First-principles data

amorphous Fe₀.₅₆Co₀.₁₉B₀.₂₅ alloy by r²SCAN (remark: a learned potential made the glass) → density 7.478 g/cm³, mean coordination 12.0, mean bond length 2.427 Å, formation energy -0.00644 eV/atom
a-Hf₀.₇₄Zr₀.₀₉Te₀.₁₇O₂ by r2SCAN+rVV10 (remark: a learned potential made the glass) → density 8.283 g/cm³, Young's modulus 124 GPa, mean coordination of the cations 6.02, mean bond length 2.093 Å, formation energy -3.27 eV/atom
a-Sn₀.₆Al₀.₃₅In₀.₀₅O₁.₈ by r2SCAN+rVV10 (remark: a learned potential made the glass) → density 5.753 g/cm³, Young's modulus 144 GPa, mean coordination of the cations 5.58, mean bond length 2.003 Å, formation energy -2.20 eV/atom
amorphous Si70Mg30 oxynitride with 31% N by r2SCAN+rVV10 (remark: a learned potential made the glass) → density 2.797 g/cm³, Young's modulus 125 GPa, mean coordination of the cations 4.24, mean bond length 1.811 Å, formation energy -2.34 eV/atom
a-Si₀.₃₈B₀.₂₅Al₀.₂₁Ge₀.₁₆O₁.₇₇ by r2SCAN+rVV10 (remark: a learned potential made the glass) → density 2.551 g/cm³, Young's modulus 57.9 GPa, mean coordination of the cations 3.81, mean bond length 1.622 Å, formation energy -2.66 eV/atom
a-Ge₀.₂₆Sb₀.₄₃Te₀.₃₁ by r2SCAN+rVV10 (remark: a learned potential made the glass) → density 5.840 g/cm³, Young's modulus 30.3 GPa, mean coordination 3.08, mean bond length 2.776 Å, formation energy 0.0919 eV/atom
a-As₀.₀₅Se₀.₈S₀.₁₅ by r2SCAN+rVV10 (remark: a learned potential made the glass) → density 3.925 g/cm³, Young's modulus 11.4 GPa, mean coordination 2.05, mean bond length 2.325 Å, formation energy 0.0884 eV/atom
amorphous Hf81Y19 oxide by r2SCAN+rVV10 (remark: a learned potential made the glass) → density 8.682 g/cm³, Young's modulus 142 GPa, mean coordination of the cations 6.45, mean bond length 2.146 Å, formation energy -3.76 eV/atom
amorphous Ge27Sb22Se51 by a learned potential → density 4.916 g/cm³, number density 34.16 atoms/nm³, mean coordination 2.894
a-Hf₀.₆Sr₀.₃₃Ti₀.₀₇O₁.₆₇ by r2SCAN+rVV10 (remark: a learned potential made the glass) → density 7.253 g/cm³, Young's modulus 100 GPa, mean coordination of the cations 6.29, mean bond length 2.266 Å, formation energy -3.60 eV/atom
a-Si₀.₆₈Ba₀.₁₆Al₀.₁P₀.₀₆O₁.₈₂ by r2SCAN+rVV10 (remark: a learned potential made the glass) → density 2.956 g/cm³, Young's modulus 61.2 GPa, mean coordination of the cations 4.61, mean bond length 1.961 Å, formation energy -3.03 eV/atom
a-Sc₀.₅Y₀.₅O₁.₅ by r2SCAN+rVV10 (remark: a learned potential made the glass) → density 4.514 g/cm³, Young's modulus 121 GPa, mean coordination of the cations 5.93, mean bond length 2.200 Å, formation energy -3.80 eV/atom
a-SiAlOxNy (Si:Al = 80:20, O:N = 40:60) by r2SCAN+rVV10 (remark: a learned potential made the glass) → density 2.895 g/cm³, Young's modulus 186 GPa, mean coordination of the cations 4.04, mean bond length 1.733 Å, formation energy -1.78 eV/atom
a-Ge₀.₁₆Te₀.₁₁Se₀.₂₉S₀.₄₄ by r2SCAN+rVV10 (remark: a learned potential made the glass) → density 3.518 g/cm³, Young's modulus 12.5 GPa, mean coordination 2.34, mean bond length 2.307 Å, formation energy -0.0679 eV/atom
amorphous Hf43Al37Zr20 oxynitride with 29% N by r2SCAN+rVV10 (remark: a learned potential made the glass) → density 6.834 g/cm³, Young's modulus 158 GPa, mean coordination of the cations 5.45, mean bond length 2.044 Å, formation energy -2.92 eV/atom
a-Al₀.₆₁P₀.₁₇B₀.₁₄Si₀.₀₈O₁.₇₁ by r2SCAN+rVV10 (remark: a learned potential made the glass) → density 2.869 g/cm³, Young's modulus 119 GPa, mean coordination of the cations 4.32, mean bond length 1.713 Å, formation energy -2.94 eV/atom